Calculated properties

DFT-PBEsol gives Cs₃TeO₄F (P4̄3m, cubic) (+1.5% (111) biaxial strain) a calculated smallest direct gap of 3.143 eV.
DFT-PBEsol predicts that B₂NP (P4̄m2, tetragonal) has a volume per atom of 8.5 A^3/atom.
PET-MAD-S 1.6 (machine-learned potential) gives VTi₂Ge₆ (C222, orthorhombic) a minimum optical phonon frequency ω_min at the Γ point (imaginary modes negative) of 107.0 cm^-1.
DFT (r2SCAN) gives GeSnO₃ (R3̄c, rhombohedral) a formation energy of -1.26 eV/atom.